LDA predicts that monoclinic P21/c ZrO₂ doped with 37.5% Sn on the cation sites (0 GPa, Zr₂₀Sn₁₂O₆₄ quasirandom supercell, single configuration) (remark: the monoclinic phase is strongly distorted) has a mean static permittivity (at fixed strain) of 20.2, a lowest principal static permittivity (at fixed strain) of 15.2, a middle principal static permittivity (at fixed strain) of 19.7 and a highest principal static permittivity (at fixed strain) of 25.7. r2SCAN+rVV10 with PBEsol's Born charges and ε∞ predicts that rutile TiO2 with 2 Al for Ti and 1 O vacancy in 8 formula units (lowest arrangement found, (001) film at +2% biaxial strain, space group Cm, the ideal rutile cell's axes a ≤ b, single domain at 0 K and fixed strain) (remark: this method missed its lab check; undoped rutile TiO2 comes out much too soft) has a mean static permittivity of 43.6, a static permittivity normal to the film of 74.0, a static permittivity along a of 28.4, a static permittivity along b of 28.4 and a static permittivity along c of 74.0. PBEsol gives polar orthorhombic (space group No. 29) Hf₀.₅Zr₀.₅O₂ with Sn on 6.25% of cation sites and uncompensated V_O on 1.56% of the O sublattice (0 GPa, Hf₁₅Zr₁₅Sn₂O₆₃ quasirandom supercell, single configuration) (remark: not checked against measurements) a mean static permittivity (at fixed strain) of 24.7, a mean optical permittivity of 5.44, a static permittivity along the long axis a (at fixed strain) of 21.6, a static permittivity along b (at fixed strain) of 26.4 and a static permittivity along the polar axis c (at fixed strain) of 26.1. LDA predicts that rutile-type TiO₂ with 1 Mg on the Ti sublattice and 2 F on the O sublattice per 8-formula-unit cell (lowest arrangement found, stress-free, space group C2/m, the ideal rutile cell's axes a ≤ b, single domain at 0 K and fixed strain) (remark: the same calculation in r2SCAN+rVV10 missed its lab check; functionals disagree over twofold along one direction; undoped rutile TiO2 comes out much too soft) has a mean static permittivity of 92.0, a static permittivity along a of 94.6, a static permittivity along b of 94.6 and a static permittivity along c of 86.9. PBEsol predicts that the P21/c monoclinic phase of HfO₂ with Ba dopants at 3.12% of cation sites and charge-neutralizing O vacancies at 1.56% of sites (epitaxially strained to the (111) plane of the polar phase at -2% biaxial strain, in its own lowest-energy orientation, single Hf₃₁BaO₆₃ SQS) (remark: not checked against measurements; the monoclinic phase is strongly distorted) has a mean static permittivity (at fixed strain) of 25.6, a static permittivity normal to the film (at fixed strain, with its long axis at about 55° to the film's normal, its twofold axis at about 55° to the film's normal and the normal within its acute angle) of 30.9, a mean optical permittivity of 4.93, a lowest principal static permittivity (at fixed strain) of 20.1, a middle principal static permittivity (at fixed strain) of 23.3 and a highest principal static permittivity (at fixed strain) of 33.3. r2SCAN predicts that Ca-substituted polar orthorhombic Hf₀.₅Zr₀.₅O₂ with Ca on 3.12% of cation sites and 1.56% of the O sites vacant to compensate it ((111) film, equibiaxial strain -2%, one SQS realization, cell contents Zr₁₆Hf₁₅CaO₆₃) (remark: not checked against measurements) has a mean static permittivity (at fixed strain) of 22.9, a static permittivity normal to the film (at fixed strain) of 24.6, a mean optical permittivity of 4.82, a static permittivity along the long axis a (at fixed strain) of 19.5, a static permittivity along b (at fixed strain) of 23.7 and a static permittivity along the polar axis c (at fixed strain) of 25.4. PBEsol predicts that Ba-substituted polar orthorhombic Hf₀.₅Zr₀.₅O₂ with Ba on 3.12% of cation sites and 1.56% of the O sites vacant to compensate it ((001) film, equibiaxial strain +3%, one SQS realization, cell contents Zr₁₆Hf₁₅BaO₆₃) (remark: not checked against measurements) has a mean static permittivity (at fixed strain) of 30.3, a static permittivity normal to the film (at fixed strain) of 31.8, a mean optical permittivity of 5.26, a static permittivity along the long axis a (at fixed strain) of 23.6, a static permittivity along b (at fixed strain) of 35.5 and a static permittivity along the polar axis c (at fixed strain) of 31.8. PBEsol gives Ruddlesden-Popper-type Sr₄Ti₃O₁₀ ((001) film at +2% biaxial strain, space group Aea2, the ideal Ruddlesden-Popper cell's axes a ≤ b, single domain at 0 K and fixed strain) (remark: the same calculation in r2SCAN+rVV10 missed its lab check; the cell is polar, so this may be a frozen ferroelectric's response) a mean static permittivity of 63.0, a static permittivity normal to the film of 30.5, a static permittivity along a of 79.2, a static permittivity along b of 79.2 and a static permittivity along c of 30.5. LDA predicts that tetragonal (P42/nmc) ZrO2 with In on 6.25% of the cation sites and compensating vacancies on 1.56% of the O sites (clamped to the polar phase's (111) plane at +2% biaxial strain, in its own lowest orientation, one quasi-random Zr30In2O63 cell) (remark: the same calculation in r2SCAN+rVV10 missed its lab check; the tetragonal cell is distorted, and is tetragonal only on average) has a mean static permittivity (at fixed strain) of 35.4, a static permittivity normal to the film (at fixed strain, with its fourfold axis at about 55° to the film's normal) of 27.6, a lowest principal static permittivity (at fixed strain) of 20.6, a middle principal static permittivity (at fixed strain) of 33.7 and a highest principal static permittivity (at fixed strain) of 51.8. PBEsol predicts that monoclinic HfO₂ (P21/c) in which yttrium takes 12.5% of the metal sites by successively filling neighboring metal planes normal to the polar phase's c axis and is compensated by vacancies at 3.12% of the oxygen positions (σ = 0, Hf₂₈Y₄O₆₂ supercell) has a mean static permittivity (at fixed strain) of 20.3, a lowest principal static permittivity (at fixed strain) of 17.4, a middle principal static permittivity (at fixed strain) of 19.4 and a highest principal static permittivity (at fixed strain) of 24.1. PBEsol gives oxygen-deficient m-Hf₀.₅Zr₀.₅O₂, S.G. P21/c, 3.12% of the oxygen sublattice vacant without charge compensation (epitaxially strained to the (111) plane of the polar phase at +2% biaxial strain, in its own lowest-energy orientation, single Hf₁₆Zr₁₆O₆₂ SQS) (remark: not checked against measurements) a mean static permittivity (at fixed strain) of 21.0, a static permittivity normal to the film (at fixed strain, with its long axis at about 55° to the film's normal, its twofold axis at about 55° to the film's normal and the normal within its obtuse angle) of 21.6, a mean optical permittivity of 5.83, a lowest principal static permittivity (at fixed strain) of 17.9, a middle principal static permittivity (at fixed strain) of 22.0 and a highest principal static permittivity (at fixed strain) of 23.0. LDA predicts that monoclinic (P21/c) ZrO2 with La on 18.8% of the cation sites and compensating vacancies on 4.69% of the O sites (stress-free, one quasi-random Zr26La6O61 cell) has a mean static permittivity (at fixed strain) of 21.0, a lowest principal static permittivity (at fixed strain) of 18.6, a middle principal static permittivity (at fixed strain) of 21.2 and a highest principal static permittivity (at fixed strain) of 23.1. HSE06 gives P21/c ZrO₂ with 3.12% of the cations replaced by Mg and 3.12% by W (0 GPa, Zr₃₀MgWO₆₄ quasirandom supercell, single configuration) a mean static permittivity (at fixed strain) of 19.8, a lowest principal static permittivity (at fixed strain) of 16.4, a middle principal static permittivity (at fixed strain) of 20.5 and a highest principal static permittivity (at fixed strain) of 22.4. HSE06 gives Ca-substituted polar orthorhombic HfO₂ with Ca on 9.38% of cation sites and 4.69% of the O sites vacant to compensate it (0 GPa, Hf₂₉Ca₃O₆₁ quasirandom supercell, single configuration) (remark: the polar phase is strongly distorted; a more distorted form of the stress-free polar phase is lower; linear only in small fields) a mean static permittivity (at fixed strain) of 25.8, a static permittivity along the long axis a (at fixed strain) of 20.1, a static permittivity along b (at fixed strain) of 23.1 and a static permittivity along the polar axis c (at fixed strain) of 34.1. HSE06 gives monoclinic P21/c ZrO₂ doped with 6.25% C on the cation sites (0 GPa, Zr₃₀C₂O₆₄ quasirandom supercell, single configuration) a mean static permittivity (at fixed strain) of 18.2, a lowest principal static permittivity (at fixed strain) of 16.1, a middle principal static permittivity (at fixed strain) of 18.9 and a highest principal static permittivity (at fixed strain) of 19.6. r2SCAN+rVV10 predicts that polar orthorhombic (Pca21) Hf0.5Zr0.5O2 with N on 1.56% of the anion sites and F on 1.56% of the anion sites (0 GPa, Hf₁₆Zr₁₆O₆₂NF quasirandom supercell, single configuration) has a mean static permittivity (at fixed strain) of 22.6, a static permittivity along the long axis a (at fixed strain) of 19.9, a static permittivity along b (at fixed strain) of 24.1 and a static permittivity along the polar axis c (at fixed strain) of 23.8. PBEsol predicts that monoclinic P21/c Hf₀.₅Zr₀.₅O₂ doped with 6.25% Ge on the cation sites (epitaxially strained to the (001) plane of the polar phase at +1% biaxial strain, in its own lowest-energy orientation, single Hf₁₅Zr₁₅Ge₂O₆₄ SQS) (remark: not checked against measurements) has a mean static permittivity (at fixed strain) of 19.2, a static permittivity normal to the film (at fixed strain, with its long axis in the film's plane and its twofold axis in the film's plane) of 22.3, a mean optical permittivity of 5.10, a lowest principal static permittivity (at fixed strain) of 16.2, a middle principal static permittivity (at fixed strain) of 19.1 and a highest principal static permittivity (at fixed strain) of 22.3. LDA predicts that Ca-substituted rutile TiO₂ (16-f.u. supercell, 1 Ca_Ti, 1 oxygen vacancy) (lowest arrangement found, stress-free, space group Fmm2, the ideal rutile cell's axes a ≤ b, single domain at 0 K and fixed strain) (remark: the same calculation in r2SCAN+rVV10 missed its lab check; the rutile cell can't hold a distortion that may lower it; the cell is polar, so this may be a frozen ferroelectric's response; undoped rutile TiO2 comes out much too soft) has a mean static permittivity of 139, a static permittivity along a of 87.4, a static permittivity along b of 87.4 and a static permittivity along c of 242. r2SCAN+rVV10 with PBEsol's Born charges and ε∞ predicts that rutile TiO2 with 1 Sr for Ti and 1 O vacancy in 8 formula units (lowest arrangement found, stress-free, space group Cm, the ideal rutile cell's axes a ≤ b, single domain at 0 K and fixed strain) (remark: this method missed its lab check; a very soft mode makes the permittivity uncertain along one axis; undoped rutile TiO2 comes out much too soft) has a mean static permittivity of 28.2, a static permittivity along a of 27.8, a static permittivity along b of 27.8 and a static permittivity along c of 28.9. PBEsol predicts that polar Pca2₁ ZrO₂ with cation-site fractions of 3.12% Y and 3.12% Nb (0 GPa, Zr₃₀YNbO₆₄ quasirandom supercell, single configuration) has a mean static permittivity (at fixed strain) of 26.8, a static permittivity along the long axis a (at fixed strain) of 23.1, a static permittivity along b (at fixed strain) of 29.5 and a static permittivity along the polar axis c (at fixed strain) of 28.0. r2SCAN gives polar Pca2₁ ZrO₂ with cation-site fractions of 6.25% In and 6.25% Nb (0 GPa, Zr₂₈In₂Nb₂O₆₄ quasirandom supercell, single configuration) a mean static permittivity (at fixed strain) of 26.5, a static permittivity along the long axis a (at fixed strain) of 22.1, a static permittivity along b (at fixed strain) of 28.8 and a static permittivity along the polar axis c (at fixed strain) of 28.6. r2SCAN gives ZrO₂:(Nb,N) in the polar Pca2₁ phase, 6.25% cation-site Nb and 3.12% anion-site N (0 GPa, Zr₃₀Nb₂O₆₂N₂ quasirandom supercell, single configuration) a mean static permittivity (at fixed strain) of 27.3, a static permittivity along the long axis a (at fixed strain) of 22.0, a static permittivity along b (at fixed strain) of 29.5 and a static permittivity along the polar axis c (at fixed strain) of 30.5. LDA predicts that rutile-type TiO₂ with 1 Al on the Ti sublattice and 1 F on the O sublattice per 8-formula-unit cell (lowest-energy ordering found, (110) film commensurate with its IrO₂ substrate, monoclinic Cm, ideal rutile axes chosen so that a ≤ b, single domain, mechanically clamped response at 0 K) (remark: the same calculation in r2SCAN+rVV10 missed its lab check; the cell is polar, so this may be a frozen ferroelectric's response; undoped rutile TiO2 comes out much too soft) has a mean static permittivity of 64.9, a static permittivity normal to the film of 83.8, a static permittivity along a of 73.1, a static permittivity along b of 73.1 and a static permittivity along c of 48.7. r2SCAN predicts that polar orthorhombic (Pca21) HfO2 with Ca on 6.25% of the cation sites and Mo on 6.25% of the cation sites (stress-free, one quasi-random Hf28Ca2Mo2O64 cell) has a mean static permittivity (at fixed strain) of 24.5, a static permittivity along the long axis a (at fixed strain) of 20.8, a static permittivity along b (at fixed strain) of 26.7 and a static permittivity along the polar axis c (at fixed strain) of 26.0.